Simulation summary

iridium (space group Fm-3m) (tensile loading in the [100] direction, uniaxial stress state) was studied in DFT (r2SCAN) (remark: past the first instability in r2SCAN), where its interatomic distance for the most elongated Ir–Ir neighbor pair under 27.5% tensile strain equals 3.050 Å and its interatomic distance for the most elongated Ir–Ir neighbor pair under 30% tensile strain equals 3.085 Å.